Calculated properties

Formula	Case	Method	Remark	Energy difference from the wurtzite phase, E − E_wurtzite [meV per formula unit]
B1-phase Al₀.₆₇Sc₀.₃₃N with Ti occupying 18.8% of the cation sites and 6.25% of the cation sites vacant for charge compensation	σ = 0, single SQS configuration, Al₂₀Sc₁₆Ti₉N₄₈	HSE06 on r2SCAN+rVV10 geometries	the same calculation in r2SCAN+rVV10 missed its lab check	-25.7
zinc blende Zn0.67Mg0.33O with uncompensated vacancies on 6.25% of the O sites	σ = 0, single SQS configuration, Zn₃₂Mg₁₆O₄₅	PBEsol	not checked against measurements	24.6
layered hexagonal (held flat) GaN with Mg on 25% of the cation sites and Zr on 25% of the cation sites	stress-free, one quasi-random Ga24Mg12Zr12N48 cell	r2SCAN+rVV10	not checked against measurements	119.4
NaCl-type GaN with In substituting 16.7% of the cations	σ = 0, single SQS configuration, Ga₄₀In₈N₄₈	PBEsol	the same calculation in r2SCAN+rVV10 missed its lab check	798.8
(Ti, C)-codoped Al₀.₆₇Sc₀.₃₃N in the layered hexagonal structure (buckling fixed at zero, 2.08% cation and 2.08% anion substitution, respectively)	σ = 0, single SQS configuration, Al₃₁Sc₁₆TiCN₄₇	LDA	not checked against measurements	26.6
layered hexagonal phase of AlN containing calcium at 25% and zirconium at 25% of the cation sites, constrained to stay flat	σ = 0, single SQS configuration, Al₂₄Ca₁₂Zr₁₂N₄₈	LDA	not checked against measurements	63.9
rs-AlN doped with 8.33 cation% Ca and 8.33 anion% O	σ = 0, single SQS configuration, Al₄₄Ca₄N₄₄O₄	HSE06 on r2SCAN+rVV10 geometries	the same calculation in r2SCAN+rVV10 missed its lab check	310.9
rocksalt-structured GaN with 12.5% of its cation sites taken by Mg and 12.5% by Ti	σ = 0, single SQS configuration, Ga₃₆Mg₆Ti₆N₄₈	r2SCAN+rVV10	this method missed its lab check	529.8
NaCl-type ZnO with Mg substituting 41.7% of the cations	σ = 0, single SQS configuration, Zn₂₈Mg₂₀O₄₈	HSE06 on r2SCAN+rVV10 geometries	the same calculation in r2SCAN+rVV10 missed its lab check	78.7
layered hexagonal phase of GaN containing calcium at 16.7% and hafnium at 16.7% of the cation sites, constrained to stay flat	σ = 0, single SQS configuration, Ga₃₂Ca₈Hf₈N₄₈	r2SCAN+rVV10	not checked against measurements	238.1
rocksalt-structured Al₀.₇₅Sc₀.₂₅N with 2.08% of its cation sites taken by Ca and 2.08% by Zr	σ = 0, single SQS configuration, Al₃₄Sc₁₂ZrCaN₄₈	HSE06 on r2SCAN+rVV10 geometries	the same calculation in r2SCAN+rVV10 missed its lab check	170.8
layered hexagonal (held flat) GaN with Zn on 4.17% of the cation sites and Zr on 4.17% of the cation sites	stress-free, one quasi-random Ga44Zn2Zr2N48 cell	r2SCAN+rVV10	not checked against measurements	427.0
layered hexagonal phase of Al₀.₇₅Sc₀.₂₅N containing calcium at 4.17% and zirconium at 4.17% of the cation sites, constrained to stay flat	σ = 0, single SQS configuration, Al₃₂Sc₁₂Zr₂Ca₂N₄₈	r2SCAN	not checked against measurements	108.2
layered hexagonal phase of GaN containing magnesium at 4.17% and zirconium at 4.17% of the cation sites, constrained to stay flat	σ = 0, single SQS configuration, Ga₄₄Mg₂Zr₂N₄₈	LDA	not checked against measurements	408.2
NaCl-type GaN with B substituting 4.17% of the cations	σ = 0, single SQS configuration, Ga₄₆B₂N₄₈	r2SCAN+rVV10	this method missed its lab check	882.2
cubic zinc-blende GaN with 33.3% of the cations substituted by Er	σ = 0, single SQS configuration, Ga₃₂Er₁₆N₄₈	r2SCAN+rVV10	not checked against measurements	68.4
La-doped layered hexagonal Ga₀.₇₅Sc₀.₂₅N (16.7% of cation sites, layers held flat)	σ = 0, single SQS configuration, Ga₂₈Sc₁₂La₈N₄₈	PBEsol	not checked against measurements	189.5
cubic zinc-blende Al₀.₇₅Sc₀.₂₅N with 12.5% of the cations substituted by In	σ = 0, single SQS configuration, Al₃₀Sc₁₂In₆N₄₈	r2SCAN+rVV10	not checked against measurements	85.2
vacancy-compensated Zn-doped zinc-blende Al₀.₆₇Sc₀.₃₃N (6.25% of cation sites substituted, 2.08% of N sites vacant)	σ = 0, single SQS configuration, Al₂₉Sc₁₆Zn₃N₄₇	r2SCAN+rVV10	not checked against measurements	112.7
cubic zinc-blende GaN with 4.17% of the cations substituted by La	σ = 0, single SQS configuration, Ga₄₆La₂N₄₈	r2SCAN	not checked against measurements	20.0
zinc blende AlN co-doped with 33.3% Ca and 16.7% V on the cation sites	σ = 0, single SQS configuration, Al₂₄Ca₁₆V₈N₄₈	r2SCAN+rVV10	not checked against measurements	32.7
cubic zinc-blende ZnO with 33.3% of the cations substituted by Cd	σ = 0, single SQS configuration, Zn₃₂Cd₁₆O₄₈	HSE06 on r2SCAN+rVV10 geometries	not checked against measurements	20.6
rocksalt-structured GaN with 16.7% of its cation sites taken by Mg and 16.7% by Si	σ = 0, single SQS configuration, Ga₃₂Mg₈Si₈N₄₈	r2SCAN	the same calculation in r2SCAN+rVV10 missed its lab check	724.6
layered hexagonal (held flat) Al0.83Sc0.17N with Gd on 16.7% of the cation sites	stress-free, one quasi-random Al32Sc8Gd8N48 cell	LDA	not checked against measurements	131.8
zinc blende Al0.75Sc0.25N with Si on 6.25% of the cation sites and compensating vacancies on 2.08% of the cation sites	stress-free, one quasi-random Al32Sc12Si3N48 cell	PBEsol	not checked against measurements	86.4
vacancy-compensated Zn-doped zinc-blende AlN (6.25% of cation sites substituted, 2.08% of N sites vacant)	σ = 0, single SQS configuration, Al₄₅Zn₃N₄₇	LDA	not checked against measurements	25.6
zinc blende AlN with Nd on 8.33% of the cation sites	stress-free, one quasi-random Al44Nd4N48 cell	PBEsol	not checked against measurements	47.1
layered hexagonal phase of AlN containing zinc at 25% and vanadium at 12.5% of the cation sites, constrained to stay flat	σ = 0, single SQS configuration, Al₃₀Zn₁₂V₆N₄₈	PBEsol	not checked against measurements	153.0
NaCl-type Al₀.₆₇Sc₀.₃₃N with In substituting 4.17% of the cations	σ = 0, single SQS configuration, Al₃₀Sc₁₆In₂N₄₈	LDA	the same calculation in r2SCAN+rVV10 missed its lab check	43.4
(Hf, C)-codoped AlN in the layered hexagonal structure (buckling fixed at zero, 4.17% cation and 4.17% anion substitution, respectively)	σ = 0, single SQS configuration, Al₄₆Hf₂C₂N₄₆	r2SCAN	not checked against measurements	208.2
planar-constrained layered hexagonal phase of AlN with boron occupying entire c-axis columns at a cation fraction of 25%	Al₃₆B₁₂N₄₈ supercell, cell shape and volume relaxed to zero stress	PBEsol	not checked against measurements	312.0
rock salt GaN with Sc on 37.5% of the cation sites	stress-free, one quasi-random Ga30Sc18N48 cell	HSE06 on r2SCAN+rVV10 geometries	the same calculation in r2SCAN+rVV10 missed its lab check	357.6